With r2SCAN+D3(BJ), we obtain for GeGaSbSe in P3m1 a volume of 27.3 Å³/atom.
Calculations on In2Al5P3As4 in R3m with r2SCAN+D3(BJ) yield a volume of 23.0 Å³/atom.
Calculations on ordered WSi0.75Ge0.25 in C2/m with PET-MAD-S 1.6 (machine-learned potential) (remark: without LO-TO splitting) yield a top optical phonon of 478 cm-1.
With SevenNet-0 (machine-learned potential), we obtain for BaMgInSn2 in I-4m2 an elastic constant C44 of 6.08 GPa, a Poisson's ratio (Hill average) of 0.391, a longitudinal speed of sound in a polycrystal of 2.818 km/s, a transverse speed of sound in a polycrystal of 1.192 km/s and an elastic Debye temperature of 127.7 K.
With PET-OMAD-S (machine-learned potential), we obtain for Mg2SnTe3 in Immm a bulk modulus of 45 GPa.
Calculations on Ag4CaSb2 in R-3m with PET-OMAD-S (machine-learned potential) yield a volume of 21.3 Å³/atom.
Calculations on V3Mo in Fm-3m with DFT-LDA yield a lowest optical phonon at the zone centre (negative if imaginary) of 235.8 cm⁻¹.
Calculations on C15 NbCr2 with SG4 yield a lowest optical phonon at the zone centre (negative if imaginary) of 197.6 cm⁻¹.
Calculations on In2AlNSb2 in P3m1 (at 2 gigapascals) with r2SCAN-L yield a calculated band gap of 0.00 eV.
With r2SCAN+rVV10+SOC, we obtain for GeF4 in I-43m (at 4 GPa) a calculated smallest direct gap of 6.373 eV.
Calculations on TiCu2Al in P4/mmm with r2SCAN meta-GGA yield an energy of formation of -0.19 eV/atom.
With PET-OMAD-S (machine-learned potential), we obtain for LaPtSi2 in R-3m an elastic constant C44 of 63.38 GPa, a Poisson's ratio (Hill average) of 0.290, a longitudinal speed of sound in a polycrystal of 4.684 km/s, a transverse speed of sound in a polycrystal of 2.548 km/s and an elastic Debye temperature of 316.7 K.